MoO2Br2 adsorbed on Mo(321) precovered with 12.6 NH per nm² (1.11 nm² cell) was studied in rev-vdW-DF2 (remark: it may split as it lands; a ligand has nearly left the adsorbed molecule), where its shortest bond between an Mo atom of the adsorbate and an Mo atom of the surface equals 2.75 Å, its shortest adsorbate-to-substrate Br–Mo bond distance equals 2.62 Å, its max. Mo-Br bond length (adsorbate) equals 3.10 Å and its max. Mo-O bond length (adsorbate) equals 1.76 Å.